## CaRuO4 (I41/a), (001) plane strained biaxially by +1%, remaining dimensions unchanged
HSE06 hybrid DFT results
theoretical smallest direct gap: 2.235 eV
largest spin moment on one atom: 0.949 μB
energy relative to the unstrained cell: 1.585 meV/atom
mean in-plane stress, positive in tension: 1.898 GPa